GGA-PBEsol run on lithium potassium rubidium fluoride LiK2Rb2F5 (space group C2/m) (remark: without LO-TO splitting) finished: top zone-centre optical mode = 392 cm⁻¹
SCAN run on intermetallic VFeCoGa (space group F-43m) finished: net spin moment = 0.25 μB/atom
GGA-PBEsol run on Sr2PtH4 (space group I4/mmm) (remark: without LO-TO splitting) finished: top zone-centre optical mode = 1994 cm⁻¹
r²SCAN run on Hg1 Pb3 S3 Se1 (space group R3m) (remark: without LO-TO splitting) finished: top zone-centre optical mode = 228 cm⁻¹
LDA run on I3 Te1 (space group Cm) finished: calculated E_gap = 1.22 eV
r²SCAN run on strontium hafnium sulfide Sr2HfS4 (space group I4/mmm) finished: threshold energy for strong absorption (10 per micrometer) = 2.479 eV, optical reflectance for 589 nm light = 24.49 %, index of refraction at 589 nm = 2.954, extinction coefficient at 589 nm = 0.117, index of refraction at 193 nm = 2.139, extinction coefficient at 193 nm = 1.363
r²SCAN run on sodium calcium cadmium telluride Na2CaCd2Te4 (space group C2/m) finished: formation energy per atom = -1.00 eV per atom
r²SCAN run on hafnium titanium carbide HfTi2C3 (space group P-3m1), at 15 GPa finished: average volume per atom = 12.2 A^3/atom